| formula | symmetry | theory | remark | ΔH_mix relative to ZrMnRhGe (F-43m) and HfMnRhGe (F-43m) [meV per atom] |
|---|---|---|---|---|
| Rh4Mn4ZrHf3Ge4 | P-43m, No. 215 | SOGGA11 | doubtful: it includes the strain energy of another functional's geometry | -0.524 |
| Rh4Mn4Zr3HfGe4 | P-43m, No. 215 | r²SCAN+rVV10 | doubtful: it includes the strain energy of another functional's geometry | -0.200 |
| Rh2Mn2ZrHfGe2 | P-4m2, No. 115 | r²SCAN | - | -0.329 |